Calculations on the recoil ejection of GeH from the surface of H/Ge(100)-(2×1) (two H per dimer, one on each atom) (one run with GeH recoiling as a unit at an initial 8.04 eV along the outward normal, bound to the surface by 3 Ge–Ge bonds, its Ge starting 1.45 Å below the uppermost atom, 1.28 nm² supercell at 0 K) with r²SCAN molecular dynamics yield a kinetic energy of the GeH along the normal (at 12.97 fs) of 6.98 eV, a kinetic energy of the GeH along the normal (at 25.45 fs) of 5.14 eV, a kinetic energy of the GeH along the normal (at 39.38 fs) of 3.49 eV, a kinetic energy of the GeH along the normal (at 55.92 fs) of 2.75 eV, a kinetic energy of the GeH along the normal (at 76 fs) of 2.20 eV and a kinetic energy of the GeH along the normal (at 97.51 fs) of 1.85 eV.